Computed values

At the DFT-HSE06 level, the Al3PAs2 (1 0 0) surface in C2 (thickness t = 11.9 Å) shows a surface energy per unit area of 0.9 J m-2. According to rigid-ion Morse (force field), the TiSiO4 (0 1 0) surface in Cmmm (thickness t = 9.4 Å) has a surface energy per unit area of 1.8 J m-2. At the PET-OMat-S (machine-learned potential) level, the LaCo2AsN (1 0 0) surface in Cmcm (thickness t = 7.5 Å) shows a surface energy per unit area of 1.3 J m-2. According to DFT-HSE06, the Sr2CuFeO3S (1 0 0) surface in P4/nmm (thickness t = 5.8 Å) (remark: doubtful: it includes the strain energy of another functional's geometry) has a surface energy per unit area of 0.9 J m-2. According to DFT-HSE06, the FeCo3Ni2 (11-20) surface in P3m1 (thickness t = 3.7 Å) (remark: doubtful: it includes the strain energy of another functional's geometry) has a surface energy per unit area of 1.8 J m-2. At the MACE-MPA-0 (machine-learned potential) level, the Ta5WC6 (1 1 0) surface in C2/m (thickness t = 8.9 Å) shows a surface energy per unit area of 2.2 J m-2. At the PET-OMat-S (machine-learned potential) level, the FeCo3Pd3 (1 0 0) surface in Imm2 (thickness t = 4.0 Å) shows a surface energy per unit area of 1.9 J m-2. At the PET-OMAD-S (machine-learned potential) level, the Ta3Mo (1 0 0) surface in I4/mmm (thickness t = 9.2 Å) shows a surface energy per unit area of 2.7 J m-2. According to HSE12, the Pb4S2SeTe (10-10) surface in R-3m (thickness t = 3.7 Å) (remark: doubtful: it includes the strain energy of another functional's geometry) has a surface energy per unit area of 0.4 J m-2. At the HISS level, the Mg3YCu3 (0001) surface in P63/m (thickness t = 8.7 Å) (remark: doubtful: it includes the strain energy of another functional's geometry) shows a surface energy per unit area of 1.0 J m-2. At the DFT-PBEsol level, the CaSnF6 (0 0 1) surface in Fm-3m (thickness t = 8.4 Å) shows a surface energy per unit area of 0.3 J m-2. According to DFT-HSE06, the (11-20) surface of Fe2PtNi in R-3m (5.2 Å film) (remark: doubtful: it includes the strain energy of another functional's geometry) has a surface energy per unit area of 1.7 J m-2. According to DFT-PBEsol, the BaFeCoP2 (1 0 0) surface in I-4m2 (thickness t = 3.7 Å) has a surface energy per unit area of 1.5 J m-2. According to r2SCAN+SOC, the Hf2RuAu6 (0 0 1) surface in C2/m (thickness t = 12.4 Å) (remark: doubtful: it includes the strain energy of another functional's geometry) has a surface energy per unit area of 1.5 J m-2. At the PET-OMat-S (machine-learned potential) level, the Pd2Ge3 (0 0 1) surface in Pnma (thickness t = 9.5 Å) shows a surface energy per unit area of 0.9 J m-2. At the r2SCAN+D4 level, the AuCuIn4 (1 0 1) surface in P4/mmm (thickness t = 7.4 Å) shows a surface energy per unit area of 0.8 J m-2. At the N12 level, the (100) surface of SrMg2Ir2 in I4/mmm (10.9 Å film) shows a surface energy per unit area of 1.3 J m-2. According to WC, the rutile VO2 (1 0 1) surface in P42/mnm (thickness t = 4.8 Å) (remark: doubtful: it includes the strain energy of another functional's geometry) has a surface energy per unit area of 1.0 J m-2. According to EAM (force field), the Ta2Ni5 (1 1 0) surface in Ibam (thickness t = 11.0 Å) has a surface energy per unit area of 2.5 J m-2. According to PET-OMat-S (machine-learned potential), the MgZn2WN4 (1 0 0) surface in I-42m (thickness t = 11.7 Å) has a surface energy per unit area of 2.0 J m-2. According to DFT-PBEsol, the Ti6WO12 (11-20) surface in R-3 (thickness t = 9.0 Å) has a surface energy per unit area of 1.0 J m-2. At the DFT-HSE06 level, the Ti5TaN6 (0 1 0) surface in C2/m (thickness t = 13.5 Å) (remark: doubtful: it includes the strain energy of another functional's geometry) shows a surface energy per unit area of 2.7 J m-2. At the DFT (LDA) level, the HfO2 (1 1 0) surface in C2/m (thickness t = 8.9 Å) (remark: doubtful: it includes the strain energy of another functional's geometry) shows a surface energy per unit area of 1.1 J m-2. At the DFT-PBEsol level, the LaHf2Ir2 (1 0 0) surface in I4/mmm (thickness t = 8.9 Å) shows a surface energy per unit area of 1.8 J m-2.